Calculated properties

formula, space group, system, theory, CQ(⁶⁹Ga) [MHz], N↑ − N↓ in the atom's Voronoi cell [electrons]
beta-Ga2O3, C2/m, "Ca on Ga's site next to In on Ga's site, charge +1, spin 1, on the Ga site with 6 O at a mean 2.00 Å and the Ga site with 6 O at a mean 2.00 Å, about C1 symmetry, nucleus: Ga with 4 O at 1.80 to 1.91 Å, 1.91 Å from the atom with the most spin", PBEsol on HSE06 geometries, 26.7, -0.003
gallium nitride, -, "Fe replacing Ga adjacent to Cd replacing Ga, charge 0, spin 2, about C1 symmetry, nucleus: Ga with 4 N at 1.93 to 1.97 Å, 3.19 Å from the atom with the most spin", PBEsol on HSE06 geometries, 10.5, 0.013